Calculated properties

[r2SCAN+SOC] Nb3Mo13 in Amm2: density of states within about 0.4 eV of the Fermi energy = 0.516 states/eV per atom
[r2SCAN] MgCr5Te3Se5 in Cm (remark: doubtful: the average over energy may be far from the value at the Fermi level itself, and can even change the other way): density of states within about 0.4 eV of the Fermi energy = 0.175 states/eV per atom
[r2SCAN+SOC] Ba2As in Pnma: density of states within about 0.4 eV of the Fermi energy = 0.661 states/eV per atom
[r2SCAN] Ba2Ag4Ga3Al in C222, neutral Al-on-Ag antisite (site 1 of 3), 30-atom cell: density of states within about 0.4 eV of the Fermi energy = 0.526 states/eV per atom
[SOGGA] IrCo3Ag3Cu in P-4m2: density of states within about 0.4 eV of the Fermi energy = 1.053 states/eV per atom, spin polarization ratio near the Fermi energy = -63.18 %, maximum site-projected spin moment = 1.807 Bohr magnetons
[PBEsol] YNi4In in F-43m, neutral Ni vacancy, 24-atom cell: density of states within about 0.4 eV of the Fermi energy = 0.815 states/eV per atom
[PBEsol] BaPd2PSb in Fmmm: density of states within about 0.4 eV of the Fermi energy = 0.450 states/eV per atom
[SOGGA] Ba2MoS4 in I4/mmm: density of states within about 0.4 eV of the Fermi energy = 0.465 states/eV per atom
[PBEsol] Au5Cu7 in C2/m, neutral gold monovacancy (next to 2 Au and 10 Cu), 36-atom host supercell: density of states within about 0.4 eV of the Fermi energy = 0.313 states/eV per atom
[HSE06] Zr3Ag in Pm-3n, Pd substituting for Ag, 25% Pd: density of states within about 0.4 eV of the Fermi energy = 0.837 states/eV per atom
[r2SCAN] Ru3PtNi3Ge4 in P3m1, neutral platinum-on-nickel antisite defect (site 2 of 3), 33-atom host supercell: density of states within about 0.4 eV of the Fermi energy = 0.669 states/eV per atom
[PBEsol] Ti3Nb2Al2C3 in R-3m, neutral titanium monovacancy (6-fold site), 40-atom host supercell: density of states within about 0.4 eV of the Fermi energy = 0.337 states/eV per atom
[optB88-vdW] LaPtAu3 in Imm2: density of states within about 0.4 eV of the Fermi energy = 0.411 states/eV per atom
[r2SCAN] Sn3Bi6SbAs2 in C2/m: density of states within about 0.4 eV of the Fermi energy = 0.520 states/eV per atom
[LDA] Hf2GaC in R3m: density of states within about 0.4 eV of the Fermi energy = 0.351 states/eV per atom
[r2SCAN] MgSn4Se5 in C2/m, gallium at the tin position (site 2 of 2), site fraction 1/12: density of states within about 0.4 eV of the Fermi energy = 0.197 states/eV per atom